amorphous SiO2 with 4.1 OH per nm², reaction O-H* + HfCp(NMe2)3 → O-Hf(C5H5)(NMe2)2* + HNMe2 (HfCp(NMe2)3 = (cyclopentadienyl)tris(dimethylamido)hafnium) at a full inhibitor layer of trimethoxy(phenyl)silane (bound by SiPh(OMe)3 + H* → SiC8H11O2* + CH4O; 2.1 per nm²), 1.45 nm² cell, gas at 10 Pa | transition-state theory on optB88-vdW//r2SCAN+rVV10 (remark: not checked against measurements; an unconfirmed saddle; one patch of a glass that a learned potential made; the slab has a lower form; with estimated vibrations) | log10 of the site-normalised net rate (s⁻¹) at 150 °C, parallel reactions not considered -8.5 | log10 of the site-normalised net rate (s⁻¹) at 250 °C, parallel reactions not considered -8.1 | log10 of the site-normalised net rate (s⁻¹) at 350 °C, parallel reactions not considered -7.9